Calculated properties

Q: What does HSE06 give for the sulfur-tellurium pair (S_Si–Te_Si) in silicon (N↑ − N↓ equivalent to 1 μB at q = +1 and 0 μB at q = 0) (remark: depends on the cell's size; such values missed their lab check)?
A: The relaxation energy (charge +1, from the geometry of charge 0) is 0.01 eV, the Huang Rhys factor (charge +1, from the geometry of charge 0) is 0.53, the effective phonon energy (charge +1, along the +1/0 configuration coordinate) is 20 meV, the relaxation energy (charge 0, from the geometry of charge +1) is 0.01 eV, the Huang Rhys factor (charge 0, from the geometry of charge +1) is 0.51 and the effective phonon energy (charge 0, along the +1/0 configuration coordinate) is 20 meV.

Q: What does PBEsol ΔSCF on HSE06 geometries give for an N atom (bonded to 4 Ga at 1.93 to 1.97 Å; 2.3 Å from the defect's centre; 3.8 Å into the Al0.25Ga0.75N from the interface at the metal face (0001) of Al0.25Ga0.75N) at interstitial H (charge -1; 5.1 Å into the Al0.25Ga0.75N from the interface at the metal face (0001) of Al0.25Ga0.75N) in a stack of Si3N4/Al0.25Ga0.75N stack with interfaces on the polar Al0.25Ga0.75N faces (remark: atoms' shifts narrowly missed their lab check; one small model of the interface)?
A: The core-level N 1s binding-energy shift (relative to the mean line inside the Al0.25Ga0.75N without the defect) is -0.48 eV, the initial-state part of the N 1s shift (relative to the mean line inside the Al0.25Ga0.75N without the defect) is -0.29 eV and the final-state (screening) part of the N 1s shift (relative to the mean line inside the Al0.25Ga0.75N without the defect) is -0.19 eV.

Task: estimate the PBEsol on r²SCAN geometries result for Sn on Mo's site in MoP [P-6m2] (rich limits set by the pure elements or spontaneous vacancies, ignoring other compounds) (remark: not checked against measurements).
Answer: solution energy (Mo-rich, Sn from bulk Sn) 4.97 eV and solution energy (P-rich, Sn from bulk Sn) 3.45 eV

Q: What does r²SCAN-D4/SMD//B3LYP-D4 give for the aqueous cleavage of the Ga-N bond of Ga(OH)2(H2O)-NHGa(OH)2(H2O) (a cluster model of GaN) by acetic acid (3 further explicit waters, etchant at 1 mol/L, a path on which the metal first binds the new group) (remark: this method missed its lab check; the metal has fewer neighbors than in many solids, so may react far more easily than its film; the metal may hold too few waters; ωB97M-V's barriers on metals are below measured ones; forms with a further bridge, which can be much lower, were left out)?
A: The Gibbs energy barrier at 25 °C (largest rise from the reactants or any minimum reached first) is 53.5 kJ/mol and the log10 of the Eyring rate per bond in s⁻¹ (25 °C, 1 mol/L of etchant) is 3.4.

Q: What does r2SCAN give for the fluorine-fluorine pair (F_i–F_i) in gallium nitride (charge -2, Cs symmetry, local vibrational mode: the 2nd highest of 3 found about its light atoms, shared by the defect's F and F, in a phonon gap) (remark: its lab check passed, but had no case like this)?
A: The harmonic wavenumber is 446 cm-1 and the harmonic wavenumber (72-site cell, one k-point) is 436 cm-1.

Task: estimate the PBE0-D3(BJ)/SMD//B3LYP-D4 result for OH⁻-induced Si-H bond rupture in the SiH(GeH3)2-H cluster of SiGe, with N(CH3)4⁺, in water (3 more waters included explicitly, 1 mol dm⁻³ etchant with its components already associated, proceeds associatively) (remark: this method missed its lab check).
Answer: Gibbs energy of the reactant complex relative to the separated reactants (25 °C) 23.6 kJ/mol, Gibbs energy of the first transition state relative to the separated reactants (Si-O forms, 25 °C) 50.1 kJ/mol, Gibbs energy of the first intermediate relative to the separated reactants (adduct, 25 °C) 22.1 kJ/mol, Gibbs energy of the second intermediate relative to the separated reactants (with the bond broken and a new group on the center, 25 °C) 48.9 kJ/mol and Gibbs energy of the product complex relative to the separated reactants (25 °C) -50.9 kJ/mol

Q: What does r²SCAN+rVV10 give for the band of the Ge-O stretch of O bonded to Ge and Mo (mixed with the Mo-O stretch of O bonded to Ge and Mo; one mode per cell) at the reacting site after the step O-H* + MoO2Cl2 → O-MoO2Cl* + HCl on (2×1)-reconstructed Ge(100) surface with each dimer capped by one OH and one H and all OH on the same side of the row (1.3 nm² per periodic cell) (remark: the product may have lower forms)?
A: The mean length of the stretching bonds is 1.838 Å, the Cartesian force constant between the bond's two atoms (along the bond) is 11.9 eV/Å² and the share of the named motion in the band is 61 %.

Q: What does PBEsol on r²SCAN+rVV10 geometries give for the 8-formula-unit SrHfO3 perovskite supercell with 4 Sn substituted for Hf (one stress-free SQS supercell, P-1 symmetry, a_pc ≤ b_pc ≤ c_pc) (remark: this method missed its lab check)?
A: The optical permittivity along a is 4.34, the optical permittivity along b is 4.36 and the optical permittivity along c is 4.36.

Task: estimate the r²SCAN on r²SCAN+rVV10 geometries result for the adsorbed product of the step O-Ti(OiPr)3* + H2O → O-Ti(OH)(OiPr)2* + iPrOH (earlier: Ti(OiPr)4 binds at O-H and loses OiPr as iPrOH) on hydroxylated m-HfO2(-111) slab with 2.3 singly coordinated and 2.3 bridge-bonded OH groups per nm² of surface (adsorption density 0.76 nm⁻²) (remark: the product may have lower forms).
Answer: shift of the vacuum level by the adsorbate (relative to the adsorbate-free surface) -0.71 eV

Task: estimate the r²SCAN with HSE06 band edges result for manganese at an interstitial site (Mn_i) in ordered In0.125Al0.875N [Cm, No. 8] (ordered alloy) (remark: a lower state may be missing; a further charge may be stable).
Answer: lowest stable charge 0.00 e

Q: What does r²SCAN+rVV10 give for the band of the O-H stretch of hydrogen-bonded OH bonded to two Al (the higher in wavenumber of 2 such; one mode per cell) at the reacting site after the step O-H* + O-HfCl3* → (O)2HfCl2* + HCl (earlier: HfCl4 binds at O-H and loses Cl as HCl) on α-Al2O3(0001) (hydroxylated, bridging OH: 15.3 nm⁻²) (1.4 nm² per periodic cell) (remark: such values missed their lab check in r2SCAN+rVV10; the product may have lower forms)?
A: The harmonic wavenumber is 3657 cm-1 and the harmonic wavenumber with D in place of H is 2663 cm-1.

Task: estimate the r²SCAN+rVV10 result for the band of the torsion of OH bonded to Hf (one mode per cell) at the reacting site before the step Hf-O-H* + SiH(NMe2)3 → Hf-O-SiH(NMe2)2* + HNMe2 (earlier: HfCl4 binds at O-H and loses Cl as HCl, then H2O replaces the grafted group's Cl with OH, releasing HCl (three times)) on low-cristobalite SiO2(101) (single-silanol coverage: 4.9 nm⁻²) (1.6 nm² per periodic cell) (remark: less sure, as it couples to atoms that were held).
Answer: share of the named motion in the band 76 %

Q: What does r2SCAN give for B at the Σ13 (431)[-111] STGB in bcc W (solute swapped for a W atom 0.6 Å from the plane of the boundary, one per 1.02 nm² of boundary area) (remark: this method missed its lab check)?
A: The segregation energy from an interstitial site in bulk W (negative if bound) is -1.53 eV.

Q: What does r2SCAN give for Nb diffusion along the coincidence interface of Mo(110) with Ti-terminated TiN(111) (matched at 14:13 surface cells, rotated by 0.8°, TiN strained by 0.2% and -2.7%) (remark: this method missed its lab check; an idealized interface)?
A: The migration barrier of the pair of substitutional Nb and a vacancy on Mo sites (along [-111]) is 1.44 eV and the migration barrier of the pair of substitutional Nb and a vacancy on Mo sites (along [1-12]) is 1.44 eV.

Task: estimate the ωB97X-D3(BJ) result for the metathesis reaction MoHF5 + AlH3 → MoH2F4 + AlH2F in the gas phase.
Answer: Al-F distance (new bond in the second product) 1.66 Å, Al-F Mayer bond order (new bond in the second product) 1.08 and Hirshfeld charge on the Al in the second product 0.61 e

Task: estimate the r²SCAN+rVV10//rev-vdW-DF2 result for the reaction SiH(CH3)3* → Si(CH3)3* + H* on Ru(0001) precovered with 2.5 acac per nm² (1.59 nm² cell, acac: acetylacetonate) (remark: the same calculation in rev-vdW-DF2 missed its lab check on clean surfaces' barriers; the barrier may be far too high, as the top wasn't joined to the reactant; any barrier to entering the layer is left out; no saddle, as the path falls straight to the products).
Answer: energy of the proposed path's top relative to the gas-phase reactant -0.30 eV

Task: estimate the r²SCAN ΔSCF result for the scandium-carbon pair (Sc_Si–C_i) in 4H-silicon carbide (4H polytype, charge -1, on the Si site with 4 C at 1.88 to 1.89 Å and the C site with 4 Si at 1.89 Å, atom: C with 3 Si at 1.80 to 1.81 Å and 1 Sc at 2.14 Å, 2.1 Å from the defect) (remark: such values missed their lab check).
Answer: core-level C 1s binding-energy shift (relative to the same site in the perfect crystal) -1.79 eV, core-level C 1s binding-energy shift (relative to the mean over C's sites in the perfect crystal) -1.81 eV, initial-state part of the C 1s shift (relative to the same site in the perfect crystal) -1.73 eV and final-state (screening) part of the C 1s shift (relative to the same site in the perfect crystal) -0.06 eV

Task: estimate the rev-vdW-DF2//r²SCAN+rVV10 result for the reaction AsH3(g) + CH3* → AsH2* + CH4(g) (exchange with a surface group; the molecule's H atom bonds to the surface group's C atom, and the rest of the molecule stays on the surface) at a surface In atom on otherwise clean InAs(110) (a neighbouring As bears H, 1.57 nm² cell) (remark: not checked against measurements).
Answer: adsorption energy before reaction (negative if bound) -0.49 eV, reaction energy (from the separated reactants to the separated products) -1.11 eV, reaction energy (from the separated reactants to the adsorbed products, before desorption) -1.29 eV and desorption energy of the gaseous product 0.18 eV

Q: What does r²SCAN+rVV10 give for rearranged clean β-Si3N4(0001) + 4.0 H(ads) per nm² (1.50 nm² slab cell)?
A: The mean Bader charge before the modification (surface N bonded to 1 H of the added atoms) is -2.25 e, the mean Bader charge after the modification (surface N bonded to 1 H of the added atoms) is -1.97 e, the mean length of the intact back bonds to Si before the modification (surface N bonded to 1 H of the added atoms) is 1.652 Å and the mean length of the intact back bonds to Si after the modification (surface N bonded to 1 H of the added atoms) is 1.755 Å.

Q: What does HSE06 ΔSCF give for an O atom (bonded to 3 Al at 1.76 to 1.84 Å; 3.4 Å from the defect's centre; 2.3 Å into the amorphous Al2O3 from the interface) at a Ga dangling bond (backed by two As and one O) with added F (charge 0; 0.1 Å into the In0.5Ga0.5As from the interface) in a stack of Al2O3 film on a cation-terminated (001) In0.5Ga0.5As substrate (remark: atoms' shifts narrowly missed their lab check; one small model of the interface; the alloy is an ordered stand-in)?
A: The core-level O 1s binding-energy shift (relative to the mean line inside the amorphous Al2O3 without the defect) is -0.27 eV.

Task: estimate the r²SCAN-D4/SMD//B3LYP-D4 with no outer waters result for the formation of [Zn(C6H5N3)2(H2O)4]²⁺ from [Zn(C6H5N3)(H2O)5]²⁺ and C6H5N3 in aqueous solution with release of H2O (ligand, in any protonation state: benzotriazole) (remark: the same calculation in ωB97M-V/SMD missed its lab check; the method's mean absolute error on like measurements is 10.1 log units).
Answer: log10 of the binding constant at 25 °C 0.8

Q: What does LAK on r²SCAN geometries give for a Ga atom (bonded to 4 O; 3.67 Å from the defect) at interstitial H (charge -1; as H on metal; nearest metals In at 1.7 Å, Ga at 2.6 Å, In at 2.8 Å, In at 3.0 Å and In at 3.4 Å) in amorphous In-Ga-O with In:Ga = 2:1 (remark: such values missed their lab check; a learned potential made the glass; usually not the lowest form at this charge; includes a lasting rearrangement of the glass)?
A: The quadrupole coupling C_Q of ⁷¹Ga is 25.7 MHz.

Q: What does r2SCAN give for In substituting for Ru in amorphous Ru50Ti50 (averaged over sites) (remark: this method missed its lab check; a learned potential made the glass; some hops end in hardly any well; sites were chosen for an easy hop of the host's atom)?
A: The activation energy of the vacancy hop relative to Ru's own (barrier difference less binding) is -0.56 eV.

Task: estimate the ωB97M-V//ωB97X-D3(BJ) result for the product complex of the gas-phase protolysis MoHCp(CO)3 + HCl → MoHCl(CO)3 + CpH (S = 0) (remark: not checked against measurements).
Answer: enthalpy at 298 K relative to the separated reactants 55.0 kJ/mol